First-principles data

crystal  space group  method  remark  result
Ag2AlBS4  I-4  HSE06  -  calculated lowest direct bandgap 3.41 eV; calculated Eg^SOC 3.21 eV
AcHgH₂F₈  P1̄, no. 2  HSE06  -  calculated lowest direct bandgap 2.18 eV; calculated Eg^SOC 2.03 eV
La₅CoRe₃O₁₆  P1̄, no. 2  HSE06  -  calculated lowest direct bandgap 1.48 eV
Rb₃NaBe₂F₈  P3̄m1, no. 164  HSE06  -  calculated lowest direct bandgap 9.15 eV; calculated Eg^SOC 9.07 eV
K3PrY2Te6  C2/m  HSE06  4f levels left out  calculated lowest direct bandgap 2.55 eV; calculated Eg^SOC 1.65 eV; calculated minimum direct band gap with spin-orbit coupling 2.43 eV
Ni(PF6)2  P-1  HSE06  -  calculated lowest direct bandgap 6.36 eV
SrCa₃Te₄  Cmmm, no. 65  HSE06  -  calculated lowest direct bandgap 2.31 eV; calculated Eg^SOC 2.01 eV; calculated minimum direct band gap with spin-orbit coupling 2.01 eV
C₁₀H₈Hg₂N₆S₄  C2/c, no. 15  HSE06  -  calculated lowest direct bandgap 3.90 eV; calculated Eg^SOC 3.90 eV; calculated minimum direct band gap with spin-orbit coupling 3.90 eV
PuI₂  P6₃mc, no. 186  HSE06  -  calculated lowest direct bandgap 0.46 eV
BaSrPI  R3m  r²SCAN+rVV10  -  calculated lowest direct bandgap 1.67 eV; calculated Eg^SOC 1.66 eV
BaTi₂F₁₁  Ima2, no. 46  HSE06  -  calculated lowest direct bandgap 3.13 eV
Sm₃MnAlS₇  P6₃, no. 173  HSE06  4f levels left out  calculated lowest direct bandgap 2.96 eV
BaSr₄Au₂O₈  I4/mmm, no. 139  HSE06  -  calculated lowest direct bandgap 3.02 eV; calculated Eg^SOC 2.97 eV; calculated minimum direct band gap with spin-orbit coupling 2.97 eV
Ca₄PbS₅  C2/m, no. 12  HSE06  -  calculated lowest direct bandgap 3.57 eV; calculated Eg^SOC 3.24 eV; calculated minimum direct band gap with spin-orbit coupling 3.32 eV
CsK2CdCl5  Immm  HSE06  -  calculated lowest direct bandgap 5.12 eV; calculated Eg^SOC 5.10 eV
MgV₂O₂F₆  P1, no. 1  HSE06  -  calculated lowest direct bandgap 3.13 eV